DFT results

According to r2SCAN+rVV10, monoclinic ScAgTe₂ in #10 has an elastic constant C46 of -1.4 GPa.

At the DFT (r2SCAN) level, rhombohedral Cm₂SeF₄ in #166 shows an electron effective mass in the ab plane of 21 m0.

At the r2SCAN+rVV10 shifted to the HSE06 gap level, monoclinic PuAg₂Cl₆ in #14 shows a refractive index in the long-wavelength limit of 2.16, a high-frequency dielectric constant ε_∞ of 4.66, a refractive index at 589 nm of 1.93, a double refraction at long wavelengths of 0.143, a birefringence Δn at 589 nm of 0.215 and a direct optical absorption onset E_onset at 1 μm⁻¹ of 1.46 eV.

At the r2SCAN+rVV10 level, monoclinic SnGa₂I₈ in #12 shows an average QTAIM charge of Ga of 1.05 e, an average QTAIM charge of Sn of 0.99 e and an average QTAIM charge of I of -0.38 e.

According to hybrid DFT (HSE06), rhombohedral SnFeCo₂O₆ in #146 has a theoretical direct band gap of 3.32 eV and a theoretical E_g (with SOC) of 3.00 eV.

At the hybrid DFT (HSE06) level, rhombohedral LuGdSb₂ in #166 shows a theoretical band-gap energy of 0.00 eV.

According to DFT (r2SCAN), YNi5Si3 in Pnma has a plasma frequency ω_p of 2.72 eV, a √⟨v_F²⟩ of 2.89 ×10⁵ m/s, a ρλ of 20.7 ×10⁻¹⁶ Ω m², a lowest free-carrier plasma energy of 1.90 eV, a maximum plasma frequency of 3.70 eV and a resistivity scaling figure of merit ρλ for the best axis of 11.7 ×10⁻¹⁶ Ω m².

At the DFT (r2SCAN) level, BaNi2Al3 in Cmcm shows a L* value of 75, an a* of 0.00, a CIELAB b* of 1 and a CIELAB chroma C* of 1.